DFT results

A (1 0 0)-oriented surface of tetragonal HgNaCsTe₂ (space group #119) (d_slab = 11.9 Å) was studied in HSE06, where its electron affinity equals 3.4 eV.

A (1 1 0)-oriented surface of monoclinic OsRuTe₄ (space group #10) (d_slab = 12.8 Å) was studied in LDA, where its electron affinity equals 4.4 eV.

The (100) surface of BeZnGe2As4 (space group I-4) (8.3 Å film) was studied in HISS, where its electron affinity equals 4.4 eV.

A (0001)-oriented surface of rhombohedral Bi₆Ca₈Sr (space group #148) (d_slab = 14.5 Å) was studied in HSE06, where its electron affinity equals 2.3 eV.